Simulation summary

Q: What does PBEsol on HSE06 geometries give for an In vacancy in bixbyite indium oxide in Ia-3 (charge +2, spin 3/2, on the In site with 6 O at a mean 2.19 Å, about C2 symmetry, nucleus: In with 5 O at 2.10 to 2.19 Å, 4.57 Å from the atom with the most spin, mean of 2 alike) (remark: a lower, rearranged state exists; the state is in doubt; the ground state is unsure; not a gapped ground state in this method; the isotropic part lacks core polarization)?
A: The isotropic ¹¹⁵In hyperfine coupling a is -12.4 MHz and the axial ¹¹⁵In hyperfine coupling b (A∥ = a + 2b) is 0.43 MHz.

Task: estimate the HSE06 result for interstitial N in InGaZnO4 in P2/m (Ga and Zn ordered in rows, charge +2, spin 1/2, about Cs symmetry, nucleus: In with 6 O at 2.09 to 2.43 Å and 1 N at 2.20 Å, 2.2 Å from the atom with the most spin) (remark: the isotropic part lacks core polarization).
Answer: isotropic ¹¹⁵In hyperfine coupling a -58.5 MHz and axial ¹¹⁵In hyperfine coupling b (A∥ = a + 2b) -3.53 MHz